With r²SCAN+rVV10, we obtain for initially bare Au(100), after adsorbing 3.0 Cl per nm² (1.34 nm² cell) (remark: from a provisional projection) a mean Cl-Au ICOHP (added Cl bonded to 2 Au) of -1.58 eV and a mean Cl-Au bond order ICOBI (added Cl bonded to 2 Au) of 0.25.

Calculations on intact adsorbed SiH2I2 on pristine (1̄11) facet of m-ZrO₂ (adsorption density 0.75 nm⁻²) with r²SCAN on r²SCAN+rVV10 geometries (remark: partly dissociated, with a bond stretched by over 18%; at best metastable, as a reacted form is lower) yield a shift of the vacuum level by the adsorbate (relative to the adsorbate-free surface) of 0.27 eV.

With optB88-vdW//rev-vdW-DF2, we obtain for the reaction Al(N(CH3)2)2(EtCp)* → Al(N(CH3)2)(EtCp)* + N(CH3)2* on Al/Ru-terminated RuAl(110) (remark: the same calculation in rev-vdW-DF2 missed its lab check) an energy of the transition state relative to the gas-phase reactant of -2.75 eV.

With RPBE at r²SCAN's lattice, we obtain for a Mg–N defect pair (Mg_Al–N_O) in theta-Al₂O₃ (charge +1, at a 3-fold site of O, C1 symmetry, local vibrational mode: the only one, mainly a stretch of O-N) (remark: its lab check passed, but had no case like this) a harmonic wavenumber of 999 cm-1.